[HSE06 hybrid DFT] CsAc₂F₇ (Cmmm), (100) surface, film thickness 3.9 Å: calculated E_gap = 6.9 eV
[DFT (PBEsol)] Ba₂Au₄ZnGe₃ (P4̄m2), neutral Au vacancy (VAu) (site 1 of 3), 30-site supercell: density of states N(E) averaged over approximately E_F ± 0.4 eV = 0.446 states/eV per atom
[DFT (PBEsol)] Y2Co2Zn (P4/mbm), neutral Co vacancy, 30-atom cell: maximum host-atom displacement = 0.139 angstrom
[HISS] SrIr₅Zn₇ (C2): density of states N(E) averaged over approximately E_F ± 0.4 eV = 0.333 states/eV per atom
[HSE06 hybrid DFT] HfNb₁₁ (Cmmm), (010) surface, film thickness 20.9 Å: work function = 4.7 eV
[PET-OMAD-S (machine-learned potential)] Pt₂AsN₃ (P2₁): formation enthalpy = 0.3 eV per atom
[DFT (PBEsol)] Pd₆Sb₂P (P6̄2m), (101̄0) surface, film thickness 18.0 Å: E_surf = 0.8 J m-2
[SevenNet-0 (machine-learned potential)] CsBr₃ (Pnma): average volume per atom = 43 A^3/atom
[HSE06 hybrid DFT] Ga₃Al₄P₆Sb (R3m), neutral P vacancy (VP) (site 2 of 6), 42-atom supercell, referenced to the pure elements (remark: doubtful: it includes the strain energy of another functional's geometry): formation energy E_f = 4.5 eV
[HISS] ScSbSe₃ (P2₁/m), ultrathin sheet, 2L: E_vac − E_CBM = 4.4 eV
[HSE06 hybrid DFT] Mg₇CuPb₄ (Fd3̄m), long dopant–dopant distance: density of states N(E) averaged over approximately E_F ± 0.4 eV = 0.172 states/eV per atom
[HSE06 hybrid DFT] Hg₃Zn₃Se₂Te₄ (Cm), neutral Se on the Te site (SeTe) (next to 3 Hg and 1 Zn), 36-site supercell: calculated largest gap near E_F = 0.604 eV, calculated energy of the lowest unoccupied state relative to the highest occupied state = 0.604 eV